Simulation summary

compound & space group & case & method & remark & 295 K Hall concentration (unsigned, from the mean Hall coefficient) [×10²² cm⁻³] & Hall mobility per nm of mean free path at 295 K [cm²/Vs] \\
\hline
tetragonal Hf$_{3}$Ge$_{2}$ & No. 127 & r2SCAN structure & r2SCAN + SOC + Boltzmann transport with a constant mean free path & the same calculation in r2SCAN missed its lab check & 4.49 & 0.843 \\
monoclinic Ni$_{5}$Ge$_{3}$ & No. 15 & r2SCAN structure, axes c < b < a & LAK + Boltzmann transport with a constant mean free path & the same calculation in r2SCAN missed its lab check & 10.1 & 0.438 \\
orthorhombic LaTe$_{2}$ & No. 28 & r2SCAN structure, axes b < a < c & r2SCAN + SOC + Boltzmann transport with a constant mean free path & the same calculation in r2SCAN missed its lab check; without dispersion, so weakly bound layers or chains may lie too far apart; its Fermi surface is small, so slight doping could change this greatly; so anisotropic that a polycrystal's value can lie far from the mean & 0.0200 & 7.23 \\
β1-NiZn & No. 123 & r2SCAN structure & LAK + Boltzmann transport with a constant mean free path & the same calculation in r2SCAN missed its lab check; so anisotropic that a polycrystal's value can lie far from the mean & 27.9 & 0.225 \\
rhombohedral LuAu$_{3}$Al$_{7}$ & No. 167 & r2SCAN structure & LAK + Boltzmann transport with a constant mean free path & the same calculation in r2SCAN missed its lab check; so anisotropic that a polycrystal's value can lie far from the mean & 0.695 & 3.28 \\
tetragonal YCu$_{2}$Si$_{2}$ & No. 139 & r2SCAN structure & HSE06 + Boltzmann transport with a constant mean free path & the same calculation in r2SCAN missed its lab check & 1.84 & 2.06 \\
cubic SrMg & No. 221 & r2SCAN structure & r2SCAN + SOC + Boltzmann transport with a constant mean free path & the same calculation in r2SCAN missed its lab check & 5.88 & 0.742 \\
orthorhombic Au$_{2}$Ga & No. 36 & r2SCAN structure, axes a < c < b & PBEsol + Boltzmann transport with a constant mean free path & the same calculation in r2SCAN missed its lab check & 1.72 & 1.47 \\
hexagonal HfRhGe & No. 189 & r2SCAN structure & HSE06 + Boltzmann transport with a constant mean free path & the same calculation in r2SCAN missed its lab check & 1.29 & 2.38 \\
LaAg3Al2 & P6/mmm & r2SCAN structure & HSE06 + Boltzmann transport with a constant mean free path & the same calculation in r2SCAN missed its lab check & 2.93 & 1.48 \\
tetragonal Ca$_{5}$Cu$_{2}$Cd & No. 140 & r2SCAN structure & LAK + Boltzmann transport with a constant mean free path & the same calculation in r2SCAN missed its lab check & 11.0 & 0.282 \\
famatinite-type Cu$_{3}$AsSe$_{4}$ & - & r2SCAN structure & r2SCAN + Boltzmann transport with a constant mean free path & this method missed its lab check & 0.698 & 1.82 \\